Formula & System & Functional & Remark & Result \\
\hline
HfAl$_{2}$O$_{5}$ (amorphous) & reaction Hf-O + H2 → Hf-H + H-O of one molecule with one Hf-O bond, at one 2.07 Å bond picked for a low product, with the attacked Hf bonded to 7 O, and the leaving O to 2 Al and 1 Hf at angles of 103° and 104° to the bond, with the molecule beside it, before it reacts & r2SCAN+rVV10 & a learned potential made the glass & net atomic charge on the attacked Hf (Bader) 2.62 e; Bader charge of the leaving oxygen -1.53 e; partial charge (Bader) on the attacking H of the molecule -0.03 e; transferred-H Bader charge 0.00 e \\
La$_{2}$Hf$_{2}$O$_{7}$ (amorphous) & reaction Hf-O + H2O → Hf-OH + H-O of one molecule with one Hf-O bond, final state, representative 2.27 Å Hf–O bond, attacked Hf with 6 O neighbours, leaving O with 2 Hf + 2 La neighbours at 90°, 97°, 171° to the bond & r2SCAN+rVV10 & a learned potential made the glass; other bonds change too; the molecule falls apart with no barrier & net atomic charge on the attacked Hf (Bader) 2.56 e; Bader charge of the leaving oxygen -1.38 e; Bader charge of the molecule-derived O -1.34 e; transferred-H Bader charge 0.63 e \\
Hf$_{2}$Si$_{2}$O$_{5}$N$_{2}$ (amorphous) & reaction Hf-O + NH3 → Hf-NH2 + H-O of one molecule with one Hf-O bond, transition state for one 2.02 Å Hf–O bond chosen for a low TS energy, attacked Hf bonded to 6 O, leaving O bonded to 2 Hf with a bond angle of 104° & r2SCAN+rVV10 & a learned potential made the glass; other bonds change too & net atomic charge on the attacked Hf (Bader) 2.65 e; Bader charge of the leaving oxygen -1.32 e; Bader charge of the molecule-derived N -1.44 e; transferred-H Bader charge 0.62 e \\